Simulation summary

Calculations on an O vacancy with 2 H added, near the interface between amorphous SiO2 and the amorphous InGaZnO4 beneath it (model 2) (5.7 angstroms inside the SiO2 (amorphous) from interface 2) with HSE06 hybrid DFT (remark: one site in one model; includes a wider rearrangement of the stack; not checked against measurements) yield a binding energy (positive if bound) relative to 2 separate atoms of interstitial H 5.0 Å into the amorphous SiO2 (Fermi level at the CBM of amorphous InGaZnO4) of 1.24 eV.